First-principles data

HSE06 on r2SCAN geometries predicts that an O atom (bonded to 2 In and 1 Ga; 3.58 Å from the defect) at interstitial H (charge -1; as a hydroxyl; nearest metals Ga at 2.5 Å, Ga at 2.7 Å, In at 2.8 Å, Ga at 3.2 Å and Zn at 3.2 Å) in am-InGaZnO$_{4}$ (remark: such values missed their lab check; a learned potential made the glass; it may ionize in a larger cell; metals trap two of the electrons, and in HSE06 such forms are almost never as stable as charge +1; includes a lasting rearrangement of the glass) has a quadrupole coupling C_Q of ¹⁷O of 5.63 MHz.